First-principles data

compound; symmetry; system; theory; remark; Fermi contact term for ⁶⁹Ga [MHz]; dipolar hyperfine coupling T(⁶⁹Ga) (A∥ = A_iso + 2T) [MHz]
wurtzite gallium nitride; P63mc; Fe_Ga–O_N, charge 0, spin 2, about Cs symmetry, nucleus: Ga with 4 N at 1.91 to 1.97 Å, 3.18 Å from the atom with the most spin, mean of 2 alike; PBEsol on HSE06 geometries; the isotropic part lacks core polarization; 8.01; 0.76